1. Na₂RhH₂ (I4/mmm, no. 139), double counting: fixed, bands: r2scan, kelvin: 600: r²SCAN+DMFT at 600 K with a fixed double counting, paramagnetic PM-state E_gap (DMFT) 0.0 eV, m*/m_band (DMFT) 1.23, coefficient of the T-linear electronic heat capacity per formula unit in DMFT 2.3 mJ/(mol K²), maximum persistent local magnetic moment along one axis in the paramagnetic state (DMFT) 0.10 μ_B, largest DMFT instantaneous on-site magnetic moment (z component) 1.02 μ_B
2. Mg₂WSe₅ (P1, no. 1): r²SCAN+rVV10 volume per atom 22.0 Å³ per atom
3. Ba2CrRuO6 (P63mc): DFT (r2SCAN) magnetic moment per atom 0.60 μB/atom
4. MoB2O6 (P1): DFT (r2SCAN) magnetic moment per atom 0.00 μB/atom
5. Ba₃SrO₃ (P2₁/m, no. 11): DFT (r2SCAN) formation enthalpy -2.21 eV per atom
6. BeAlBO4 (Pc): DFT (r2SCAN) shear modulus G 103 GPa, Young modulus 256 GPa
7. half-Heusler VNiSb, transition: Curie: r²SCAN linear response linear-response mean-field estimate of the Curie point 875 K, θCW (linear response) 875 K, magnon bandwidth from linear-response theory 306 meV, spin-wave stiffness D from linear response 702 meV Å²
8. MnIrGe (P-62m, no. 189): r²SCAN+rVV10 D_calc 11.90 g/cm3, energy above the lowest-energy combination of other phases 9 meV atom⁻¹, crystal binding energy relative to isolated atoms 5.46 eV per atom, DOS at EF 0.25 per eV per atom
9. WRh₃As₅ (P2₁/m, no. 11): r²SCAN+rVV10 D_calc 9.53 g/cm3, energy above the lowest-energy combination of other phases 115 meV atom⁻¹, crystal binding energy relative to isolated atoms 4.97 eV per atom, DOS at EF 0.34 per eV per atom
10. FeCo₂Pd₂Pt (Amm2, no. 38): DFT (r2SCAN) maximum magnetic moment on an individual atom 3.31 μ_B, net magnetization 1.16 T, absolute DOS spin polarization at EF 41 %, energy of the lowest non-ferromagnetic order relative to the ferromagnetic state 114 meV per magnetic atom
11. Mg₃ScN₃ (P-31m, no. 162): DFT (r2SCAN) calculated direct gap Eg^dir 2.25 eV
12. Fe₂AlSn (P6mm, no. 183): DFT (r2SCAN) volume per atom 16.5 Å³ per atom